Within ωB97M-V//ωB97X-D3(BJ), the silyl-transfer reaction ZrF4 + Si2Cl6 → Zr(SiCl3)F3 + SiCl3F in the gas phase (remark: not checked against measurements; an atom bridges the metal and another atom in the product) is found to have a heat of reaction ΔH at 298 K of 69.2 kJ mol⁻¹, a Gibbs free energy of the products relative to the reactants at 100 °C and 1 bar of 59.1 kJ mol⁻¹, a Gibbs free energy of the products relative to the reactants at 200 °C and 1 bar of 56.3 kJ mol⁻¹, a Gibbs free energy of the products relative to the reactants at 300 °C and 1 bar of 53.4 kJ mol⁻¹ and a Gibbs free energy of the products relative to the reactants at 400 °C and 1 bar of 50.6 kJ mol⁻¹.